Computed values

Lu3Si5 on Si(111), with segregated Te
functional: r2SCAN
γ_int: 0.70 J/m2

NbB2 on SiGe(001)
functional: r2SCAN
γ_int: 1.52 J/m2

CaPb3/diamond(110) contact
functional: r2SCAN
γ_int: 4.59 J/m2

CaAu5/ZnO(10-10) contact
functional: r2SCAN
γ_int: -0.55 J/m2

NbPt2/ZnSe(001) contact
functional: r2SCAN
γ_int: 1.54 J/m2

ScNi2/4H-SiC(0001) contact
functional: r2SCAN
γ_int: 1.17 J/m2

Ag–Co bimetal interface
functional: r2SCAN
γ_int: 1.13 J/m2
W_sep: 2.185 J/m2

ZrSi2/Si(110) contact, with segregated Be
functional: r2SCAN
γ_int: 1.24 J/m2

TaS2/3C-SiC(001) contact
functional: r2SCAN
γ_int: 0.58 J/m2

Ti2AlN/GaAs(001) contact
functional: r2SCAN
γ_int: -0.36 J/m2

TiAl3 on diamond(001)
functional: r2SCAN
γ_int: 3.41 J/m2

Hf5Si3 on AlN(0001)
functional: r2SCAN
γ_int: 1.71 J/m2

Ti4P3/GaN(0001) contact
functional: r2SCAN
γ_int: 0.44 J/m2

MgIr2/InGaAs2(110) contact
functional: r2SCAN
γ_int: 0.55 J/m2

Be4B/Si(110) contact
functional: r2SCAN
γ_int: 1.21 J/m2

SrVO3/diamond(111) contact
functional: r2SCAN
γ_int: 2.22 J/m2

ScRu/β-Ga2O3(001) contact
functional: r2SCAN
γ_int: -2.61 J/m2

ZrIr2 on c-BN(110)
functional: r2SCAN
γ_int: 4.04 J/m2

YIn3 on ZnS(110)
functional: r2SCAN
γ_int: -0.33 J/m2

WNi4/InGaAs2(001) contact
functional: r2SCAN
γ_int: 0.64 J/m2

W/BeTe(001) contact
functional: r2SCAN
γ_int: 2.37 J/m2

LaC2 on AlGaN2(000-1)
functional: r2SCAN
γ_int: 0.45 J/m2

NiB on GaN(000-1)
functional: r2SCAN
γ_int: 1.53 J/m2

ScGa2 on Ge(110)
functional: r2SCAN
γ_int: 0.56 J/m2